Simulation summary

Formula; Symmetry; System; Functional; Remark; Result; experimental value
In4PAsSb2; Pmm2, orthorhombic; +0.5% (001) biaxial strain; r2SCAN meta-GGA; doubtful: the gap is so narrow that the bands may be crossed or inverted; calculated electronic band gap 0.04 eV; -
AgAuSn2; P4/mmm; -; DFT-LDA; doubtful; average Fermi velocity 8.729 10⁵ m/s; -
Zr3AgZn2; P4mm, tetragonal; -; MACE-MPA-0 (machine-learned potential); -; "Voigt–Reuss–Hill shear modulus 33.80 GPa; aggregate Young's modulus Y (VRH) 90.11 GPa; elastic constant C11 119.5 GPa; elastic constant C12 62.76 GPa; elastic constant C13 83.11 GPa; elastic constant C33 115.1 GPa"; -
Ba2GaAl; R3m; -; HSE06 hybrid DFT; -; calculated electronic band gap 0.00 eV; -
Cd2Hg2SeS2Te; Pm, monoclinic; uniaxially strained by -2% along [010]; r2SCAN meta-GGA; without LO-TO splitting; highest Γ-point phonon frequency 261 1/cm; -
Ba2AgSi; R3m, rhombohedral; -; HSE06 hybrid DFT; -; "elastic constant C13 2.96 GPa; elastic constant C33 20.62 GPa; elastic constant C44 1.17 GPa; VRH Poisson's ratio 0.301"; -
ZrRh2Pd; P4/mmm; on the lattice of TiRh2Pd; r2SCAN meta-GGA; -; "⟨dNN⟩ 2.703 Å; average nearest-neighbor distance at the 12-coordinate Zr site 2.717 Å"; -
CaGe3S4; Pm, monoclinic; -; evGW0@r2SCAN; -; calculated electronic band gap 1.05 eV; -
ZrRuIrSi2; I-4m2, tetragonal; cell parameters taken from ZrRuCoSi2; LAK; -; calculated electronic band gap 0.00 eV; -
Fr5HBr4; I4/m, tetragonal; -; r2SCAN meta-GGA; doubtful; directionally averaged hole effective mass (harmonic mean) 2.963 mₑ; -
Bi2ScInO; P4/mmm, tetragonal; -; DFT (PBEsol); -; volume per atom 22.9 A^3/atom; -
Y3MoRu4; P4/mmm, tetragonal; -; DFT (PBEsol); -; bulk modulus K 149 GPa; -
TiSi3C4; P-4m2, tetragonal; -; M08-SO; -; calculated electronic band gap 4.39 eV; -
Ti3MoGe2; P2/m, monoclinic; -; HSE12s+SOC; -; volume per atom 15.3 A^3/atom; -
Co4HfNbSi4; Cmmm, orthorhombic; +2.4% uniaxial deformation along [100], cell otherwise fixed; HSE12s; -; "electronic DOS in a window of about ±0.2 eV centered on the Fermi energy 0.311 states/eV per atom; strain energy Es 9.460 meV/atom; uniaxial stress σ (positive in tension) 9.614 GPa"; -
Mg3IrGa3Ge2; P-62m; -; r2SCAN+SOC; -; ΔHf -0.32 eV per atom; -
BaCaOSe; P63mc, hexagonal; -; r2SCAN meta-GGA; -; "density 4.091 g/cm^3; ⟨dNN⟩ 2.439 Å; a 4.385 Å; length of lattice vector c 13.28 Å; average nearest-neighbor distance at the 3-coordinate Se site 2.818 Å"; -
NaInZrF6; P312, trigonal; cell parameters taken from NaInTiF6; r2SCAN+SOC; -; calculated electronic band gap 4.32 eV; -
AuS2Br; C2221; -; PET-OMat-S+D3(BJ) (machine-learned potential); without LO-TO splitting; highest Γ-point phonon frequency 632 1/cm; -
Ti6In2O; P4/mmm; -; MS-B86bl; -; electronic DOS in a window of about ±0.2 eV centered on the Fermi energy 1.142 states/eV per atom; -
CaMgTe2; Cmcm, orthorhombic; -; r2SCAN meta-GGA; -; average electron effective mass 0.57 mₑ; -
Ag2GaAlO4; P-3m1, trigonal; -; DFT-LDA; doubtful: it includes the strain energy of another functional's geometry; ΔHf -1.90 eV per atom; -
SrSbBiO6; P312, trigonal; uniaxially strained by +3% along [11-20]; HSE06 hybrid DFT; -; calculated electronic band gap 3.13 eV; -
MgSc2Al; Fm-3m, cubic; -; DFT-LDA; without LO-TO splitting; highest Γ-point phonon frequency 290 1/cm; -
LaGaCO; R-3m, rhombohedral; -; DFT (PBEsol); -; volume per atom 15.3 A^3/atom; -
InAl4N5; Imm2; -; AK13; doubtful; directionally averaged hole effective mass (harmonic mean) 1.277 mₑ; -
Cu2ZnSiSe2Te2; Fmm2, orthorhombic; +2% uniaxial deformation along [001], cell otherwise fixed; LDA+U; -; "strain energy Es 2.509 meV/atom; uniaxial stress σ (positive in tension) 1.806 GPa"; -
La3YAg4Te8; P1, triclinic; -; optB88-vdW; doubtful: it includes the strain energy of another functional's geometry; ΔHf -0.99 eV per atom; -
Zn2SnTe4; P-42m, tetragonal; -; PET-MAD-S 1.6 (machine-learned potential); -; "elastic constant C44 28.82 GPa; frequency of the highest optical mode at Γ in the computed cell 195.2 1/cm; VRH Poisson's ratio 0.245; longitudinal wave velocity of the polycrystalline aggregate 3.277 km s⁻¹; polycrystalline shear wave velocity 1.905 km s⁻¹; θD from elastic constants 197.8 K"; -
AcLaTl2Se2S2; P2/m, monoclinic; strained +0.75% in shear between [010] and [100]; r2SCAN meta-GGA; -; "⟨dNN⟩ 3.051 Å; minimum first-shell coordination distance d_min of Ac 3.000 Å; largest Ac–ligand distance in the first coordination shell 3.108 Å"; -
BiTaO4 (bismuth tantalate); Pnc2, orthorhombic; -; r2SCAN meta-GGA; -; "a 5.431 Å; cell parameter along the b axis 5.300 Å; length of lattice vector c 5.718 Å; density 9.159 g/cm^3; ⟨dNN⟩ 1.962 Å"; BiTaO4 (phase not stated): density 9.149 g/cm³ (from XRD lattice parameters)
Ba2ScSbO6; Fm-3m; -; r2SCAN+D3(BJ); -; static εr 19.4; Ba2ScSbO6 (tetragonal): static permittivity 24.3 (at 1 MHz)